{"compound": "Zr2C (dizirconium carbide)", "space_group": "P-3m1", "system": "neutral Zr-site vacancy, 27-atom host supercell", "method": "r2SCAN+SOC", "electronic density of states near the Fermi level (within about 0.4 eV) [states/eV per atom]": 0.742}
{"compound": "MgY2AlN", "space_group": "P4/mmm", "system": "neutral Y vacancy, 30-atom cell", "method": "HSEsol", "electronic density of states near the Fermi level (within about 0.4 eV) [states/eV per atom]": 0.303}
{"compound": "Pt7Cu", "space_group": "Fm-3m", "system": "Li substituting for Cu, 1 in 4", "method": "PBEsol", "electronic density of states near the Fermi level (within about 0.4 eV) [states/eV per atom]": 1.106}
{"compound": "HfPd2In intermetallic", "space_group": "P4/mmm", "system": "Ag atom occupying an In lattice site, with 10% silver and +1.6% equibiaxial strain parallel to (001) in the ordered crystal's frame", "method": "rev-vdW-DF2", "electronic density of states near the Fermi level (within about 0.4 eV) [states/eV per atom]": 0.516}
{"compound": "Ru3Cu8", "space_group": "C2/m", "system": "Ag substituting for Ru (next to 11 Cu and 1 Ru), 1 in 9", "method": "PBEsol", "electronic density of states near the Fermi level (within about 0.4 eV) [states/eV per atom]": 0.968}
{"compound": "SrPd4Bi2", "space_group": "I4/mcm", "method": "PBEsol", "electronic density of states near the Fermi level (within about 0.4 eV) [states/eV per atom]": 0.504}
{"compound": "TiV3C2P2", "space_group": "P3m1", "system": "Se atom occupying a P lattice site (next to 3 Ti and 3 V), substituted fraction x = 1/8", "method": "optB88-vdW", "electronic density of states near the Fermi level (within about 0.4 eV) [states/eV per atom]": 0.430}
{"compound": "MoSiC2", "space_group": "R3m", "system": "neutral Si self-interstitial, 28-atom host supercell", "method": "PBEsol", "remark": "doubtful: the average over energy may be far from the value at the Fermi level itself, and can even change the other way", "electronic density of states near the Fermi level (within about 0.4 eV) [states/eV per atom]": 0.458}
{"compound": "Ti2MoC2Si", "space_group": "P-6m2", "method": "r2SCAN+D3(BJ)-ATM", "electronic density of states near the Fermi level (within about 0.4 eV) [states/eV per atom]": 0.398}
{"compound": "TiTa5 intermetallic", "space_group": "P21/m", "method": "r2SCAN+D3(BJ)", "electronic density of states near the Fermi level (within about 0.4 eV) [states/eV per atom]": 1.351}
{"compound": "γ-titanium aluminide", "system": "Sn atom occupying a Ti lattice site, substituted fraction x = 1/16", "method": "r2SCAN", "electronic density of states near the Fermi level (within about 0.4 eV) [states/eV per atom]": 0.742}
{"compound": "Mg9In2Al intermetallic", "space_group": "P4/mmm", "method": "TM", "electronic density of states near the Fermi level (within about 0.4 eV) [states/eV per atom]": 0.407}
{"compound": "Ni2Cu5Al", "space_group": "Pbam", "system": "neutral Cu vacancy (site 3 of 3), 32-atom cell", "method": "SOGGA", "electronic density of states near the Fermi level (within about 0.4 eV) [states/eV per atom]": 0.357}
{"compound": "Au3Cu5 intermetallic", "space_group": "Cmmm", "method": "HSE12", "electronic density of states near the Fermi level (within about 0.4 eV) [states/eV per atom]": 0.197}
{"compound": "gadolinium copper aluminum germanide (GdCuAl4Ge2)", "space_group": "C2/m", "method": "HISS", "electronic density of states near the Fermi level (within about 0.4 eV) [states/eV per atom]": 0.135, "spin polarization around the Fermi energy [%]": 11.62, "highest spin moment of any atom [Bohr magnetons]": 7.100}
{"compound": "Au2CuAg3In8 intermetallic", "space_group": "P1", "method": "PBEsol", "electronic density of states near the Fermi level (within about 0.4 eV) [states/eV per atom]": 0.375, "energy relative to the composition-weighted average of AuAg2In4 and AuCu2In4 in their C2/m forms [meV atom⁻¹]": 6.294}